Simulation summary

r2SCAN+rVV10 predicts that initially clean ZrN(100) after adsorption of 14.3 F atoms per nm² (surface unit cell of 0.84 nm²) (remark: a rebuilt layer, which a real surface needn't reach; from a provisional projection; the slab may be too thin) has a mean ICOHP of the intact back bonds to N before the modification (lifted surface Zr bonded to 6 F of the added atoms) of -3.59 eV and a mean ICOHP of the intact back bonds to N after the modification (lifted surface Zr bonded to 6 F of the added atoms) of -1.88 eV.
r2SCAN+rVV10 gives O adsorbed on clean cubic TaN(100), coverage 7.8 nm⁻² (surface unit cell of 0.77 nm²) (remark: a rebuilt layer, which a real surface needn't reach; from a provisional projection; r2SCAN+rVV10's magnetism here may be an artefact; the starting surface has a lower form) a mean ICOHP of the intact back bonds to N before the modification (surface Ta bonded to 1 O of the added atoms) of -4.08 eV and a mean ICOHP of the intact back bonds to N after the modification (surface Ta bonded to 1 O of the added atoms) of -4.11 eV.